Computed values

crystal & case & theory & remark & a_iso (27Al, atom with the most spin, q = +1) [MHz] \\
\hline
V_O defect in the vicinity of the interface between a-Al2O3 and the (11-20) surface of ZnO & 2.3 Å into the amorphous Al2O3 from interface 2, at a site bonded to 3 Al & DFT-HSE06 & one site in one model; this method missed its lab check & 540.1 \\